A palladium interstitial defect (Pd_{i}) in 2H-MoSe2 (P6_3/mmc) was studied in DD-RSH-CAM (remark: this charge state isn't settled), where its shortest Pd–Se separation, defect charge +1 equals 2.33 Å.